Simulation summary

AgMnF₃ in R3̄c, start: HSE06
functional: spin-polarised G0W0@HSE06 (with PBE+U's spin-orbit coupling added)
G0W0(HSE06) quasiparticle gap including SOC: 4.79 eV
exchange splitting of the conduction band minimum from G0W0 on top of HSE06 including spin-orbit coupling: 0.00 eV

Ag3Ni2F7 in Amm2, start: HSE06
functional: spin-polarised G0W0@HSE06 (with PBE+U's spin-orbit coupling added)
G0W0(HSE06) quasiparticle gap including SOC: 4.60 eV
exchange splitting of the conduction band minimum from G0W0 on top of HSE06 including spin-orbit coupling: 0.00 eV
E(lowest empty d) − E_CBM (G₀W₀/HSE06 + SOC): 2.78 eV